Task: estimate the transition-state theory on HSE06-D3(BJ)//r2SCAN+rVV10 result for the reaction SiH3CH3(g) → SiH2CH3* + H* (dissociative adsorption) at the two atoms of one dimer (bare Si and bare Si) on clean Si(001)-2×1, with one Ge atom in the nearest like top site that isn't bonded to the site (2.36 nm² cell) (remark: r2SCAN+rVV10 missed its lab check on barriers).
Answer: log10 of the rate constant of crossing the barrier in s⁻¹ (from the adsorbed state, 800 °C) 10.6 and log10 of the rate constant of crossing the barrier in s⁻¹ (from the adsorbed state, 1000 °C) 10.9

Task: estimate the transition-state theory on ωB97M-V//r2SCAN+rVV10 result for the etch step (*O)2Si(OH)2 + HF(g) + H2O(g) → (*O)2SiF(OH) + H2O(g) + H2O(g) (HF replacing OH, with H2O as the proton's relay) on amorphous SiO2 with an OH coverage of 4.1 nm⁻² (four-coordinate silicon site, initial bond distances to oxygen 1.60, 1.63, 1.64 and 1.64 Å, 1.45 nm² cell) (remark: r2SCAN+rVV10 missed its lab check on barriers; one patch of a glass that a learned potential made; one site of one small amorphous model; the products lie above the transition state; the surface is metastable, as it has a lower form).
Answer: log10 of the rate constant of crossing the barrier in s⁻¹ (from the adsorbed state, 25 °C) 0.2, log10 of the rate constant of crossing the barrier in s⁻¹ (from the adsorbed state, 250 °C) 4.8 and log10 of the rate constant of crossing the barrier in s⁻¹ (from the adsorbed state, 600 °C) 7.3

Q: What does transition-state theory on HSE06-D3(BJ)//r2SCAN+rVV10 with a ωB97M-V cluster correction give for the reaction Si-H* + AlMe2Cl → Si-AlMeCl* + CH4 (ligand exchange on a hydrogen-ended surface) on Si(100)-2×1 slab with the dangling bond of every dimer atom saturated by one H (lateral cell size 1.18 nm²) (remark: not checked against measurements)?
A: The log10 of the rate constant of crossing the barrier in s⁻¹ (from the adsorbed state, 300 °C) is -0.9 and the log10 of the rate constant of crossing the barrier in s⁻¹ (from the adsorbed state, 400 °C) is 1.0.